According to PBE, ZnMg3KAsO3 [Amm2] has an a-axis lattice constant of 4.297 angstrom, a lattice constant b of 6.625 angstrom and a cell length c of 11.24 angstrom.
According to PBE, a slab model of the (100) surface of ZnMg3O4 (thickness ≈ 8 Å) has an a-axis lattice constant of 4.268 angstrom, a lattice constant b of 8.558 angstrom, an average distance from each atom to its closest neighbor of 2.114 angstrom and a separation of the outermost nuclei along the surface normal of 6.545 angstrom.
Experiment gives FeCeSi (P4/nmm) a = 4.062, c = 6.752 Å (tetragonal, X-ray diffraction). According to PBEsol, FeCeSi [P4/nmm] has an a-axis lattice constant of 3.992 angstrom, a cell length c of 6.568 angstrom, a crystallographic density D_x of 7.107 g/cc, an average distance from each atom to its closest neighbor of 2.500 angstrom and a minimum interatomic distance of 2.317 angstrom.
At the LDA level, SiGe3 [P3m1] (under -0.75% of biaxial strain in the (0001) plane) shows an a-axis lattice constant of 3.892 angstrom and a cell length c of 12.90 angstrom.
According to PBE, the Sb_Ge defect in SnZn2GeO6 [R3] (substitution level 1/4) has an a-axis lattice constant of 5.263 angstrom, a cell length c of 13.96 angstrom, a mean dopant-site bond length (CN = 6) of 2.033 angstrom and a lattice volume change on a per-atom basis of 3.347 %.
At the PBE level, Al3Zr [C2/m] shows an a-axis lattice constant of 5.679 angstrom, a lattice constant b of 5.679 angstrom and a cell length c of 9.117 angstrom.
At the PBE level, the Zr_Ti defect (site 2 of 5) in Ti7NbSi8 [Pmmm] (substitution level 1/14) shows an a-axis lattice constant of 4.331 angstrom, a lattice constant b of 7.288 angstrom, a cell length c of 7.607 angstrom, a mean dopant-site bond length (CN = 12) of 2.853 angstrom and a lattice volume change on a per-atom basis of 1.664 %.
According to PBE, the Ga_Cd defect in CdPb3S4 [R-3m] (substitution level 1/4) has an a-axis lattice constant of 4.149 angstrom, a cell length c of 40.70 angstrom, a mean dopant-site bond length (CN = 6) of 2.783 angstrom and a lattice volume change on a per-atom basis of -0.453 %.
Measurements on GaNb3 (Pm-3n) find a = 5.171 Å (Cr3Si type, annealed). According to r²SCAN, A15 GaNb3 has an a-axis lattice constant of 5.160 angstrom.
At the PBE level, Ge substituting for P (8-fold site) in K8LiAlP4 [C2/m] (25% Ge) shows an a-axis lattice constant of 18.58 angstrom, a lattice constant b of 5.731 angstrom, a cell length c of 10.04 angstrom, a mean separation between the doped site and its nearest neighbour (NN) of 2.551 angstrom and a lattice volume change on a per-atom basis of 4.482 %.
According to PBEsol, the Bi_Sn defect (next to 6 Te) in Sn2GeSeTe2 [P3m1] (substitution level 1/8) has an a-axis lattice constant of 4.264 angstrom, a cell length c of 10.71 angstrom, a mean dopant-site bond length (CN = 6) of 3.169 angstrom and a lattice volume change on a per-atom basis of 0.614 %.
At the PBE level, the Ga_Si defect in low quartz (SiO2) (substitution level 1/9) shows an a-axis lattice constant of 5.087 angstrom, a cell length c of 5.551 angstrom, a mean dopant-site bond length (CN = 4) of 1.829 angstrom and a lattice volume change on a per-atom basis of 3.615 %.
According to PBEsol, TiHfN [Pmn2_1] has an a-axis lattice constant of 3.118 angstrom, a lattice constant b of 5.142 angstrom, a cell length c of 5.072 angstrom, a crystallographic density D_x of 9.817 g/cc, an average distance from each atom to its closest neighbor of 2.123 angstrom and a minimum interatomic distance of 2.085 angstrom.
At the PBEsol level, a slab model of the (111) surface of Cd3Nb (thickness ≈ 12 Å) shows an a-axis lattice constant of 5.983 angstrom, an average distance from each atom to its closest neighbor of 2.937 angstrom and a separation of the outermost nuclei along the surface normal of 9.966 angstrom.
Measurements on SnMgO3 (R-3) find a = 5.25, c = 14.09 Å (ilmenite, X-ray diffraction). According to PBEsol, ilmenite-type SnMgO3 [R-3] has an a-axis lattice constant of 5.284 angstrom, a cell length c of 14.10 angstrom, a crystallographic density D_x of 5.581 g/cc, an average distance from each atom to its closest neighbor of 2.046 angstrom and a minimum interatomic distance of 2.042 angstrom.
As measured, FeNi (P4/mmm) has a = 2.533, c = 3.582 Å (tetrataenite, tetraauricupride type, primitive tetragonal cell, Z=1). As measured, FeNi (tetrataenite, P4/mmm) has a density of 8.28 g/cm³. At the PBE level, L10 FeNi shows an a-axis lattice constant of 2.510 angstrom, a cell length c of 3.582 angstrom, a crystallographic density D_x of 8.426 g/cc, an average distance from each atom to its closest neighbor of 2.510 angstrom and a minimum interatomic distance of 2.510 angstrom.